First-principles data

[HSE06 hybrid DFT] ordered PbSe0.5S1.5 (Cmmm, No. 65): calculated E_gap = 0.38 eV
[DFT (PBEsol)] InNi4 (Immm, No. 71): calculated E_gap = 0.00 eV
[HSE06 hybrid DFT] NpCl3 (P6_3/m, No. 176): calculated E_gap = 3.09 eV
[QSGW] KYHfTiO6 (F-43m, No. 216), external pressure of 4 GPa: calculated E_gap = 4.93 eV
[HSE06 hybrid DFT] ScBiO3 (P-1): calculated E_gap = 3.70 eV
[OFR2] CrS2 (P-3m1, No. 164): calculated E_gap = 0.00 eV
[HLE17] Pb3ZnTe4 (R-3m), on the lattice of Pb3CdTe4: calculated E_gap = 0.56 eV
[HISS] CrSnS2 (R-3m), spins 120° spiral: calculated E_gap = 0.00 eV